Simulation summary

crystal, symmetry, case, functional, remark, ¹⁷⁷Hf isotropic hyperfine parameter a_iso [MHz], ¹⁷⁷Hf anisotropic hyperfine parameter b (A∥ = a + 2b) [MHz]
monoclinic HfO2, "P21/c, No. 14", "Sn-for-Hf substitution paired with a Sn-for-Hf substitution, charge +1, spin 1/2, about C1 symmetry, nucleus: Hf with 7 O at 2.04 to 2.24 Å, 2.24 Å from the atom with the most spin", DD-PBE0 on HSE06 geometries, the isotropic part lacks core polarization, -14.2, -0.69